{"compound": "Sc2Rh2Zn", "space_group": "C2/c, no. 15", "method": "DFT (r2SCAN)", "nearest-neighbour bond length d(Rh–Zn) [Å]": 2.52, "nearest-neighbour bond length d(Sc–Rh) [Å]": 2.69}
{"compound": "Sr3V5S11", "space_group": "C2/c", "method": "DFT (r2SCAN)", "nearest-neighbour bond length d(V–S) [Å]": 2.28, "nearest-neighbour bond length d(Sr–S) [Å]": 3.03}
{"compound": "Ni5CoSe8", "space_group": "F-43m, no. 216", "method": "DFT (r2SCAN)", "nearest-neighbour bond length d(Co–Se) [Å]": 2.31, "nearest-neighbour bond length d(Ni–Se) [Å]": 2.31}
{"compound": "Tb3MnB7", "space_group": "Cmcm, no. 63", "method": "DFT (r2SCAN)", "shortest B–B distance [Å]": 1.72, "nearest-neighbour bond length d(Mn–B) [Å]": 2.27, "nearest-neighbour bond length d(Tb–B) [Å]": 2.63}
{"compound": "Nb5GeB2", "space_group": "I4/mcm, no. 140", "method": "DFT (r2SCAN)", "shortest B–B distance [Å]": 2.02, "nearest-neighbour bond length d(Nb–B) [Å]": 2.41, "nearest-neighbour bond length d(Nb–Ge) [Å]": 2.69}
{"compound": "BaCuScTe2S", "space_group": "Cmcm", "method": "r2SCAN+rVV10", "nearest-neighbour bond length d(Cu–S) [Å]": 2.36, "nearest-neighbour bond length d(Cu–Te) [Å]": 2.60, "nearest-neighbour bond length d(Sc–S) [Å]": 2.72, "nearest-neighbour bond length d(Ba–S) [Å]": 3.21}
{"compound": "SrZn2Sb2", "space_group": "Pnma", "method": "r2SCAN+rVV10", "nearest-neighbour bond length d(Zn–Sb) [Å]": 2.62, "nearest-neighbour bond length d(Sr–Sb) [Å]": 3.38}
{"compound": "Sr2AgCuO4", "space_group": "P4/mmm, no. 123", "method": "DFT (r2SCAN)", "nearest-neighbour bond length d(Cu–O) [Å]": 1.90, "nearest-neighbour bond length d(Ag–O) [Å]": 2.17, "nearest-neighbour bond length d(Sr–O) [Å]": 2.65}